At the DFT (PBEsol) level, tetragonal CdZnSi2P4 in I-4, no. 82 (remark: without LO-TO splitting) shows a highest optical phonon frequency at Γ of 484 cm^-1.